Calculated properties

compound	space group	theory	result
Ru5Al6	Immm	DFT-r2SCAN	shear modulus 94 GPa; elastic modulus 241 GPa
In2GaAlN4	I-4	DFT-r2SCAN	magnetic moment per atom 0.0 Bohr magnetons per atom